First-principles data

Q: What does r²SCAN ΔSCF with a full core hole give for the H2N–Si–Si–CH3 surface dimer under +0.5% strain?
A: The shift of the nitrogen 1s core level is 0.03 eV, the Si(2p) core-electron binding energy shift at the left atom is 0.56 eV and the right-atom Si 2p core level shift is 0.24 eV.

Task: estimate the PBE result for the (331) facet of LaScAg2 (space group Fm-3m, No. 225).
Answer: surface formation energy 0.9 J/m^2

Task: estimate the VASP (PBEsol) result for ZnTe grown at 770 °C and anion share 0.96 with Li and S doping concentrations of 10^16.3 and 10^20.7 cm⁻³ (remark: in holes, at the solubility limit).
Answer: log₁₀(doping limit/cm⁻³) 20.19

Task: estimate the r²SCAN result for ZrReSi (space group P-62m).
Answer: heat of formation -0.8 eV atom⁻¹

Q: What does r²SCAN give for Ni2Np3B2N3 (space group I4/mmm)?
A: The mass per unit volume is 11.97 g/cm³, the formation energy with respect to competing phases is -7 meV per atom, the cohesive energy (E_coh) is 6.05 eV atom⁻¹ and the N(EF) is 0.45 per eV per atom.

Q: What does our DFT code (PBEsol) give for SiC: 4H-SiC with 3 C and 1 H added, and 1 Si removed, in charge state +1, structure a91a34?
A: The total energy change from the initial state is -0.54 eV.

Task: estimate the RPBE harmonic vibrations result for the Pt3Sn overlayer on Ru(0001) (+2% strain, 200 °C).
Answer: metal–adsorbate stretching frequency of CO adsorbed atop 437 cm^-1 and ν_C–O (on-top CO) 2054 cm^-1

Task: estimate the DFT code (PBEsol) result for Si: silicon with 1 B, 1 O and 1 H added, and 2 Si removed, structure d68aed.
Answer: total energy change from the initial state 0.35 eV

Task: estimate the PBE result for BaPd (space group P63/mmc).
Answer: cell volume per atom 32 Å³/atom

Task: estimate the B3LYP-D3(BJ) saddle energies with OrbMol vibrations in Eyring rates result for HF with trifluoroacetic acid, 220 °C, 20000 Pa (remark: the pressure is the additive's, beside 1,000 Pa of HF).
Answer: share of the nitride etch rate (ER) from the helper molecule 1, log10 nitride ER (nm/min) -0.72 and common logarithm of the selectivity for the nitride 5.61

Task: estimate the r²SCAN result for the (101) facet of LaNi2Si2 (space group I4/mmm, No. 139) (no spin).
Answer: surface formation energy 1.4 J/m^2

Task: estimate the G₀W₀@r²SCAN, before the exciton result for beryllium telluride (BeTe) (space group P63mc, No. 186).
Answer: calculated QP gap Eg (G₀W₀, no e–h interaction) 3.41 eV